Simulation summary

At the MACE-MPA-0+D3(BJ) (machine-learned potential) level, Ba₃Sr₂ZnO₆ in C2 (remark: without LO-TO splitting) shows a highest phonon wavenumber at q = 0 (without LO–TO splitting) of 418 cm^-1.

According to MACE-MPA-0 (machine-learned potential), Y₅NiS₄ in I4/m (remark: without LO-TO splitting) has a highest phonon wavenumber at q = 0 (without LO–TO splitting) of 254 cm^-1.

At the PET-OMat-S (machine-learned potential) level, Y2TiNb3Ge4 in C222 (remark: without LO-TO splitting) shows a highest phonon wavenumber at q = 0 (without LO–TO splitting) of 294 cm^-1.

According to MACE-MPA-0 (machine-learned potential), NaICl₂ in P6₃/mmc (remark: without LO-TO splitting) has a highest phonon wavenumber at q = 0 (without LO–TO splitting) of 327 cm^-1.

At the PET-OMat-S (machine-learned potential) level, RuRhPtAl in F4̄3m (remark: without LO-TO splitting) shows a highest phonon wavenumber at q = 0 (without LO–TO splitting) of 249 cm^-1.

According to PET-OMat-S (machine-learned potential), Tl₂SCl₄Br₂ in I4/mmm (remark: without LO-TO splitting) has a highest phonon wavenumber at q = 0 (without LO–TO splitting) of 319 cm^-1.

At the MACE-MPA-0 (machine-learned potential) level, Pt3Au in Pm-3m (remark: without LO-TO splitting) shows a highest phonon wavenumber at q = 0 (without LO–TO splitting) of 163 cm^-1.

According to MACE-MPA-0 (machine-learned potential), HAlTeO5 in C2/c (remark: without LO-TO splitting) has a highest phonon wavenumber at q = 0 (without LO–TO splitting) of 3634 cm^-1.

According to PET-MAD-S 1.6 (machine-learned potential), HgGaTe₂ in I4/mcm (remark: without LO-TO splitting) has a highest phonon wavenumber at q = 0 (without LO–TO splitting) of 222 cm^-1.

According to DFT (r2SCAN), Nb₆Pt₇ in R3̄m (remark: without LO-TO splitting) has a highest phonon wavenumber at q = 0 (without LO–TO splitting) of 269 cm^-1.

According to SevenNet-0 (machine-learned potential), Hf₃Co₂Ag₃ in P6̄2m (remark: without LO-TO splitting) has a highest phonon wavenumber at q = 0 (without LO–TO splitting) of 175 cm^-1.

At the PET-MAD-S 1.6 (machine-learned potential) level, Pb2MoO4 in I4/mmm (remark: without LO-TO splitting) shows a highest phonon wavenumber at q = 0 (without LO–TO splitting) of 588 cm^-1.